Computed values

Th3Te (P4/nmm)
functional: r2SCAN
magnetic moment: 0.0 μB per atom